Computed values

Within PBE, SrBiFeMnO6 (space group No. 146) (uniaxially strained by -4.5% along [0001]) is found to have a strain averaged over the two transverse directions of 1.038 %.

AgCuZn2 intermetallic (space group No. 123) (uniaxially strained by +3% along [110]) was studied in PBE, where its strain averaged over the two transverse directions equals -1.109 %.

Within PBE, tantalum titanium vanadium carbide (Ta3TiVC5) (space group No. 107) (uniaxially strained by +1.5% along [001]) is found to have a strain averaged over the two transverse directions of -0.223 %.

Within PBEsol, SiGeO4 (space group No. 109) (uniaxially strained by -2% along [001]) is found to have a strain averaged over the two transverse directions of 0.693 %.

Within PBE, TiTaRu2 intermetallic (space group No. 123) (uniaxially strained by -1% along [001]) is found to have a strain averaged over the two transverse directions of 0.478 %.

Within PBE+D3(BJ), Ga4TeSeS2 (space group No. 156) (uniaxially strained by -2% along [1-100]) is found to have a strain averaged over the two transverse directions of 0.519 %.

Lu3NiGa5 intermetallic (space group No. 189) (uniaxially strained by +0.5% along [0001]) was studied in PBE, where its strain averaged over the two transverse directions equals -0.116 %.

Within r2SCAN, tantalum niobium carbide (TaNbC2) (space group No. 123) (uniaxially strained by +0.75% along [110]) is found to have a strain averaged over the two transverse directions of -0.162 %.

Within PBEsol, tetragonal zirconia (uniaxially strained by -3% along [001]) is found to have a strain averaged over the two transverse directions of 0.360 %.

Within PBE+D3(BJ), BiSbTe3 (space group No. 160) (uniaxially strained by +1.5% along [1-100]) is found to have a strain averaged over the two transverse directions of -0.496 %.

Within r2SCAN, SbFeO3 (space group No. 160) (uniaxially strained by +0.75% along [0001]) is found to have a strain averaged over the two transverse directions of -0.092 %.

InBSb2 (space group No. 115) (uniaxially strained by +1.5% along [001]) was studied in r2SCAN, where its strain averaged over the two transverse directions equals -0.476 %.

hafnium zirconium titanium oxide (HfZr2TiO8) (space group No. 121) (uniaxially strained by -1.6% along [001]) was studied in PBE, where its strain averaged over the two transverse directions equals 0.276 %.

scandium gallium aluminum nitride (ScGaAlN3) (space group No. 107) (uniaxially strained by +1.5% along [110]) was studied in PBE, where its strain averaged over the two transverse directions equals -0.405 %.

Within PBEsol, barium strontium titanium oxide (BaSr2Ti3O9) (space group No. 123) (uniaxially strained by -1.5% along [110]) is found to have a strain averaged over the two transverse directions of 0.369 %.

CaCu5-type LaCo5 (space group P6/mmm) (-1% uniaxial strain along [1-100]) was studied in PBEsol, where its strain averaged over the two transverse directions equals 0.390 %.

Within PBEsol, Ru7Co intermetallic (space group No. 123) (uniaxially strained by -0.8% along [001]) is found to have a strain averaged over the two transverse directions of 0.250 %.

titanium molybdenum niobium sulfide (TiMo2NbS8) (space group No. 156) (uniaxially strained by -3% along [1-100]) was studied in PBE+D3(BJ), where its strain averaged over the two transverse directions equals 0.673 %.

Within PBE, InGa4As5 (space group R3m) (+1.6% uniaxial strain along [1-100]) is found to have a strain averaged over the two transverse directions of -0.350 %.

Cu2SSe (space group No. 156) (uniaxially strained by -1.5% along [11-20]) was studied in rev-vdW-DF2, where its strain averaged over the two transverse directions equals 0.535 %.

platinum cobalt oxide (PtCoO2) (space group No. 166) (uniaxially strained by +1% along [0001]) was studied in PBEsol, where its strain averaged over the two transverse directions equals -0.286 %.

Within PBEsol, hexagonal germanium dioxide (uniaxially strained by +0.75% along [1-100]) is found to have a strain averaged over the two transverse directions of -0.178 %.

Within PBEsol, barium copper fluoride (BaCuF4) (space group No. 36) (uniaxially strained by -1% along [100]) (remark: doubtful) is found to have a strain averaged over the two transverse directions of 0.350 %.

Within PBEsol, NbSiC2 (space group No. 156) (uniaxially strained by -1% along [11-20]) is found to have a strain averaged over the two transverse directions of 0.245 %.